DFT results

DFT-r2SCAN run on CW in P6̄m2, No. 187, WC-type phase, biaxial tension in (0001), εxx = εyy, σzz = 0, z normal to the plane (remark: past the first instability in r2SCAN) finished: out-of-plane strain at 16% biaxial strain = -4.2 %, out-of-plane strain at 18% biaxial strain = -4.8 %, out-of-plane strain at 20% biaxial strain = -5.5 %, out-of-plane strain at 22% biaxial strain = -7.0 %
DFT-r2SCAN run on ZrSi2 in Cmcm, C49 structure, axes c < a < b, in shear on (100) along [001], other stresses relaxed finished: ε⊥ (normal to the slip plane) at shear strain γ = 1.4% = 0.0 %, ε⊥ (normal to the slip plane) at shear strain γ = 3.5% = 0.2 %, ε⊥ (normal to the slip plane) at shear strain γ = 7% = 0.6 %, ε⊥ (normal to the slip plane) at shear strain γ = 10.5% = 1.4 %
DFT-r2SCAN run on OZn in P6₃mc, No. 186, hexagonal wurtzite, (0001)[11̄00] shear superimposed on a constant hydrostatic tensile preload of 2 GPa, other stresses relaxed, stress and strain zeroed after preloading finished: ε⊥ (normal to the slip plane) at shear strain γ = 1.4% = 0.0 %, ε⊥ (normal to the slip plane) at shear strain γ = 3.5% = 0.0 %, ε⊥ (normal to the slip plane) at shear strain γ = 7% = 0.1 %, ε⊥ (normal to the slip plane) at shear strain γ = 10.5% = 0.2 %, ε⊥ (normal to the slip plane) at shear strain γ = 14% = 0.3 %, ε⊥ (normal to the slip plane) at shear strain γ = 17.5% = 0.4 %
DFT-r2SCAN run on CTa in Fm3̄m, No. 225, under (111)[112̄] shear, all other stress components relaxed (remark: past the first instability in r2SCAN) finished: ε⊥ (normal to the slip plane) at shear strain γ = 35% = 10.2 %, ε⊥ (normal to the slip plane) at shear strain γ = 38.5% = 11.8 %, ε⊥ (normal to the slip plane) at shear strain γ = 42% = 13.8 %, ε⊥ (normal to the slip plane) at shear strain γ = 45.5% = 16.1 %, ε⊥ (normal to the slip plane) at shear strain γ = 49% = 18.4 %, ε⊥ (normal to the slip plane) at shear strain γ = 52.5% = 21.4 %
DFT-r2SCAN run on AlAs in F-43m, in shear on (110) along [1-10], other stresses relaxed finished: ε⊥ (normal to the slip plane) at shear strain γ = 1.4% = 0.0 %, ε⊥ (normal to the slip plane) at shear strain γ = 3.5% = -0.1 %, ε⊥ (normal to the slip plane) at shear strain γ = 7% = -0.3 %, ε⊥ (normal to the slip plane) at shear strain γ = 10.5% = -0.7 %, ε⊥ (normal to the slip plane) at shear strain γ = 14% = -1.2 %, ε⊥ (normal to the slip plane) at shear strain γ = 17.5% = -1.8 %
DFT-r2SCAN run on CdTe in F4̄3m, No. 216, under (001)[100] shear, all other stress components relaxed finished: ε⊥ (normal to the slip plane) at shear strain γ = 1.4% = 0.0 %, ε⊥ (normal to the slip plane) at shear strain γ = 3.5% = 0.1 %, ε⊥ (normal to the slip plane) at shear strain γ = 7% = 0.6 %, ε⊥ (normal to the slip plane) at shear strain γ = 10.5% = 1.2 %, ε⊥ (normal to the slip plane) at shear strain γ = 14% = 2.0 %, ε⊥ (normal to the slip plane) at shear strain γ = 17.5% = 3.1 %
DFT-r2SCAN run on RuSi in Pm-3m, in shear on (123) along [11-1], other stresses relaxed finished: ε⊥ (normal to the slip plane) at shear strain γ = 1.4% = 0.3 %, ε⊥ (normal to the slip plane) at shear strain γ = 3.5% = 0.8 %, ε⊥ (normal to the slip plane) at shear strain γ = 7% = 1.7 %, ε⊥ (normal to the slip plane) at shear strain γ = 10.5% = 3.0 %
DFT-r2SCAN run on Ge in Fd-3m, ordered alloy with B on 1 of 16 Ge sites, neutral Ge15B cell of symmetry F-43m, in shear on (111) along [11-2], other stresses relaxed finished: ε⊥ (normal to the slip plane) at shear strain γ = 1.4% = 0.0 %, ε⊥ (normal to the slip plane) at shear strain γ = 3.5% = 0.0 %, ε⊥ (normal to the slip plane) at shear strain γ = 7% = 0.0 %, ε⊥ (normal to the slip plane) at shear strain γ = 10.5% = 0.0 %, ε⊥ (normal to the slip plane) at shear strain γ = 14% = 0.1 %, ε⊥ (normal to the slip plane) at shear strain γ = 17.5% = 0.1 %
DFT-r2SCAN run on NiAl3 in Pnma, cementite-type structure, axes c < a < b, in shear on (110) along [001], other stresses relaxed finished: ε⊥ (normal to the slip plane) at shear strain γ = 1.4% = 0.0 %, ε⊥ (normal to the slip plane) at shear strain γ = 3.5% = 0.1 %, ε⊥ (normal to the slip plane) at shear strain γ = 7% = 0.4 %, ε⊥ (normal to the slip plane) at shear strain γ = 8.8% = 0.5 %, ε⊥ (normal to the slip plane) at shear strain γ = 10.5% = 0.8 %, ε⊥ (normal to the slip plane) at shear strain γ = 12.2% = 0.9 %
DFT-PBEsol run on Fe in Im3̄m, No. 229, under (123)[1̄1̄1] shear, all other stress components relaxed finished: ε⊥ (normal to the slip plane) at shear strain γ = 1.4% = 0.1 %, ε⊥ (normal to the slip plane) at shear strain γ = 3.5% = 0.4 %, ε⊥ (normal to the slip plane) at shear strain γ = 7% = 1.0 %, ε⊥ (normal to the slip plane) at shear strain γ = 10.5% = 1.6 %, ε⊥ (normal to the slip plane) at shear strain γ = 14% = 2.4 %, ε⊥ (normal to the slip plane) at shear strain γ = 17.5% = 3.1 %
DFT-r2SCAN run on AlCV₂ in P6₃/mmc, No. 194, MAX phase, shear system (0001)[21̄1̄0], all other stress components held at zero finished: ε⊥ (normal to the slip plane) at shear strain γ = 1.4% = 0.0 %, ε⊥ (normal to the slip plane) at shear strain γ = 3.5% = 0.2 %, ε⊥ (normal to the slip plane) at shear strain γ = 7% = 0.6 %, ε⊥ (normal to the slip plane) at shear strain γ = 10.5% = 1.3 %, ε⊥ (normal to the slip plane) at shear strain γ = 12.2% = 1.6 %, ε⊥ (normal to the slip plane) at shear strain γ = 14% = 2.0 %
DFT-r2SCAN run on KO₃Ta in Pm3̄m, No. 221, cubic perovskite lattice, sheared along [11̄0] on the (110) plane, other strains unconstrained (remark: past the first instability in r2SCAN) finished: ε⊥ (normal to the slip plane) at shear strain γ = 21% = 6.0 %, ε⊥ (normal to the slip plane) at shear strain γ = 24.5% = 7.9 %, ε⊥ (normal to the slip plane) at shear strain γ = 28% = 9.9 %, ε⊥ (normal to the slip plane) at shear strain γ = 31.5% = 12.0 %, ε⊥ (normal to the slip plane) at shear strain γ = 35% = 14.0 %, ε⊥ (normal to the slip plane) at shear strain γ = 38.5% = 15.9 %